Crystal  Space group  System  Theory  Remark  Result
MgCd2ZnO4  Pm  +0.8% biaxial strain in the (100) plane  PBEsol  -  hole eff. mass (directional harmonic avg.) 0.362 m_0; E(ε) − E(0) 0.531 meV per atom; mean in-plane normal stress in the tension-positive convention 0.706 GPa
SnGeTe2  -  2D sheet, biaxial in-plane strain ε = +1%  PBEsol  -  hole eff. mass (directional harmonic avg.) 0.111 m_0; E(ε) − E(0) 1.560 meV per atom; mean in-plane 2D stress (positive = tensile) 0.585 N/m
Ge7SeTe6  R3  -  PBEsol  -  hole eff. mass (directional harmonic avg.) 0.135 m_0; G_VRH 28.75 GPa; Young's modulus E in the Hill approximation 69.88 GPa; elastic stiffness constant C11 101.5 GPa; elastic stiffness constant C12 20.35 GPa
SnSi7C8  Pm  +1.5% (001) biaxial strain  PBEsol  -  hole eff. mass (directional harmonic avg.) 0.657 m_0
cubic RbCdF3  Pm-3m  -  SCAN  doubtful  hole eff. mass (directional harmonic avg.) 0.918 m_0
ZrTi3O8  P2  uniaxial strain ε = +0.8% along [001]  PBEsol  -  hole eff. mass (directional harmonic avg.) 2.191 m_0; E(ε) − E(0) 0.494 meV per atom; longitudinal stress in uniaxial tension (+) or compression (−) 1.914 GPa
HfPtS2Se2  Imm2  -  PBEsol  doubtful: the gap is so narrow that the bands may be inverted  hole eff. mass (directional harmonic avg.) 0.537 m_0
Mg2Zn3O5  Imm2  -  PBEsol  doubtful  hole eff. mass (directional harmonic avg.) 0.761 m_0
La2O2Se  P-3m1  -2% uniaxial strain along [0001]  optB88-vdW  -  hole eff. mass (directional harmonic avg.) 0.969 m_0
W4S5Te3  Pm  under an applied pressure of 1 GPa  PBE+D3(BJ)  doubtful: the gap is so narrow that the bands may be inverted  hole eff. mass (directional harmonic avg.) 1.240 m_0
LaLuAl2O6  P4/mmm  -  LDA  doubtful  hole eff. mass (directional harmonic avg.) 0.857 m_0
SnSi5Ge6  C2  -  PBE  -  hole eff. mass (directional harmonic avg.) 0.104 m_0; G_VRH 50.55 GPa; Young's modulus E in the Hill approximation 121.2 GPa; Poisson's ratio νH in the Hill approximation 0.199; hardness (Vickers, empirical estimate) 7.633 GPa